Calculated properties

compound, symmetry, system, functional, work function [eV]
La3ZrO, Pm-3m, (111) face, r²SCAN+rVV10, 3.41
B19 VPt, -, (001) face, DFT (r2SCAN), 4.84
Zr6Co2N, C2/m, (203) face, DFT (r2SCAN), 3.46
RuAl4, P-421c, (210) surface, DFT (r2SCAN), 4.26
Gd3Pd4Si4, Immm, (121) face, r²SCAN+rVV10, 3.84
Sr2As, I4/mmm, (100) face, DFT (r2SCAN), 2.55
Co7Pt3, C2/m, (100) face, r²SCAN+rVV10, 4.74
Y3Zr2N4, C2/m, (201) face, DFT (r2SCAN), 2.80
Zr2Ta3Ga2Ge2, P21/c, (100) face, DFT (r2SCAN), 4.83
Sc6TeSe5, C2/m, (131) surface, DFT (r2SCAN), 2.87
Zr3Mn4Si4, Immm, (011) face, DFT (r2SCAN), 3.45
Ag3SiTe4, I-42m, (101) face, DFT (r2SCAN), 5.26
CuZnSb, F-43m, (110) face, DFT (r2SCAN), 4.56
L21 PrAu2In, -, (110) face, DFT (PBEsol), 3.54
Zr3N2, R-3c, (11-20) surface, DFT (PBEsol), 3.25
Gd2Ni3Si, P63/mmc, (10-12) face, DFT (r2SCAN), 2.62
Ti6Ga2N, P-3m1, (0001) face, DFT (r2SCAN), 4.20
HfTiRe, Imma, (112) face, DFT (r2SCAN), 3.76
TaMn3, Fm-3m, (110) face, DFT (r2SCAN), 4.44
Ba2CaPt4Bi4, Immm, (001) surface, DFT (r2SCAN), 3.07
L10 TiGa, P4/mmm, (100) surface, DFT (LDA), 4.66
Nb4GaB, P4/mcc, (112) face, DFT (r2SCAN), 3.77
Zr5Pb3, P63/mcm, (10-12) face, DFT (r2SCAN), 4.02
Zr3Si, P42/n, (211) face, DFT (PBEsol), 4.03
Cu6Ge, R-3m, (0001) face, DFT (r2SCAN), 4.77
CuNiPdO4, Imma, (101) face, DFT (r2SCAN), 4.61
NiGe2 (nickel digermanide), Cmce, "(210) face, no spin", RPBE, 4.39
CaBi2, Cmcm, (010) face, r²SCAN+rVV10, 3.56
ZrAu3, Pmmn, (011) face, DFT (PBEsol), 5.01
Y2InSe, P63/mmc, (10-10) face, r²SCAN+rVV10, 2.92
HfPtZn, Pnma, (101) face, DFT (r2SCAN), 4.24
ZrNbGa, P63/mmc, (10-12) face, r²SCAN+rVV10, 4.09